Simulation summary

| formula | system | theory | remark | vacancy-mediated migration barrier into an adjacent Ta vacancy [eV] |
|---|---|---|---|---|
| amorphous Ta₄N with one Ta atom replaced by Sb | site-averaged | r²SCAN | not checked against measurements; a learned potential made the glass; other atoms move most in some hops; only 2 sites gave a value; sites were chosen for an easy hop of the host's atom | 1.49 |
| amorphous TaB₂ with one Ta atom replaced by La | site-averaged | r²SCAN | not checked against measurements; a learned potential made the glass; other atoms move most in some hops; only 2 sites gave a value; sites were chosen for an easy hop of the host's atom | 0.98 |